1. amorphous indium-zinc oxide (1:3 In:Zn), O atom (bonded to 4 Zn; 3.45 Å from the defect) at an O vacancy (charge +2; the missing O was bonded to 1 In and 3 Zn; nearest metals Zn at 2.1 Å, Zn at 2.1 Å, In at 2.5 Å, Zn at 2.8 Å and In at 3.3 Å): LAK on r2SCAN geometries (remark: such values missed their lab check; a learned potential made the glass) C_Q (e²qQ/h) of ¹⁷O -1.77 MHz
2. V2AlC in P63/mmc, cadmium incorporated on the vanadium sublattice (Cd_V): optB86b-vdW on r2SCAN geometries (remark: not checked against measurements) solution energy of Cd relative to bulk Cd and bulk V 3.87 eV
3. amorphous phase of In-Ga-Zn-O with 10:1:1 cation stoichiometry, In atom (neighbours O at 2.07, 2.12, 2.15 and 2.16 Å; H at 1.89 Å; nearest metal In at 3.30 Å; 1.9 Å from the defect) at an O vacancy holding one H (charge -1; as H on metal; the missing O was bonded to 3 In and 1 Ga; nearest metals In at 1.8 Å, Ga at 1.9 Å, In at 2.4 Å, In at 2.8 Å and In at 3.4 Å): r2SCAN ΔSCF (remark: not checked against measurements; a learned potential made the glass; it may ionize in a larger cell; metals trap two of the electrons, and in HSE06 such forms are almost never as stable as charge +1; without the cell's charged background, about 0.2 eV higher per unit of positive charge) In 3d BE shift vs. mean In BE of the defect-free film -0.20 eV
4. low-cristobalite SiO2 (101) facet terminated by single silanols at 4.9/nm², C atom (in C8H17CoN2; bonded to 2 N and C) of the adsorbed product of the step O-H* + Co(iPr-amd)2 → O-Co(iPr-amd)* + HiPr-amd (iPr-amd = N,N'-diisopropylacetamidinato), surface coverage 0.61 nm⁻²: r2SCAN on r2SCAN+rVV10 geometries (remark: the product may have lower forms) atoms-in-molecules (AIM) charge on C in the ground state 1.17 e